Q: What does py-sc-fermi, on r2SCAN's energies with HSE06's band edges give for CaGeO3 [Cmcm] (put: Y, on: Ca, density: saturated, kelvin: 300, level: hse06-edges) (remark: or more)?
A: The Fermi level at 300 K, below the conduction-band bottom is 0.43 eV.